compound; space group; theory; result
Hf2ZrS4Se2; C2/m; PET-OMat-S+D3(BJ) (machine-learned potential); "G_Hill 26.86 GPa; VRH-averaged elastic modulus E 65.42 GPa; VRH Poisson's ratio 0.218"
ordered Sn0.0625Ge0.0625Si0.875; #38; PET-MAD-S 1.6 (machine-learned potential); "G_Hill 50.57 GPa; VRH-averaged elastic modulus E 125.7 GPa; Γ-point frequency of the computational cell's topmost phonon branch 503.0 cm-1; mixing enthalpy with respect to I-42m GeSi7 and I-42m SnSi7 4.555 meV atom⁻¹"
Pb6S3SeTe2; #10; PET-OMat-S (machine-learned potential); "G_Hill 23.23 GPa; VRH-averaged elastic modulus E 59.67 GPa; VRH Poisson's ratio 0.284; longitudinal wave speed cL in a polycrystal 3.178 km s⁻¹; polycrystalline transverse sound velocity 1.745 km s⁻¹; Debye temperature derived from elastic moduli 185.7 K"
Zr2HfN3; #164; PET-OMat-S (machine-learned potential); "G_Hill 131.9 GPa; VRH-averaged elastic modulus E 334.6 GPa; C11 408.0 GPa; C12 144.1 GPa; C13 172.1 GPa; C33 372.9 GPa"